HSE06 gives CsLi2Sb (cesium lithium antimonide) [Amm2] an E_form of -0.64 eV/atom.
r2SCAN+SOC predicts that intermetallic TiPt4Al3 [P4/mmm] (in the TiRh4Al3 lattice) has a calculated energy band gap of 0.00 eV.
PBEsol gives Ti2GaGe3 [Amm2] (+0.8% biaxial strain in the (001) plane) a mean atomic volume of 15.7 Å3/atom.
PBEsol0+SOC gives ordered Cd0.8Hg0.2Se [R3m] a calculated energy band gap of 1.38 eV.
LDA predicts that FeGaGe (iron gallium germanide) [F-43m] has a mean atomic volume of 14.3 Å3/atom.
r2SCAN predicts that intermetallic TaNiGa [F-43m] (-1% biaxial strain parallel to (001)) has a mean atomic volume of 15.2 Å3/atom.
SCAN predicts that ScGa2AlN4 [P3m1] has a calculated lowest direct band-gap energy E_dir of 2.837 eV.
r2SCAN predicts that Sr6Te4SSe [C2/m] has a mean interatomic distance between sulfur and its 6 nearest neighbouring atoms of 3.147 angstrom and a mean interatomic distance between tellurium and its 6 nearest neighbouring atoms of 3.312 angstrom.
r2SCAN predicts that Y4SiGe3O14 [Pm] has a mean atomic volume of 13.5 Å3/atom.
PET-OMAD-S (machine-learned potential) predicts that ScPdSi (scandium palladium silicide) [P-6m2] has a shear modulus (VRH average) of 66.07 GPa, an isotropic Young's modulus in the Voigt–Reuss–Hill (VRH) scheme of 168.8 GPa, an elastic tensor component C11 of 256.1 GPa, an elastic tensor component C12 of 110.0 GPa, an elastic tensor component C13 of 69.30 GPa and an elastic tensor component C33 of 166.4 GPa.
PBEsol predicts that VTiB2 (vanadium titanium boride) [Amm2] (pressure: 10 GPa) has a lowest zone-centre optic mode frequency (negative when imaginary) of 320.3 cm^-1.
PBEsol gives ordered In2As0.5P0.5Bi [I-4] (-0.75% biaxial strain parallel to (001)) (remark: without LO-TO splitting) a top zone-centre optical mode of 296 cm^-1.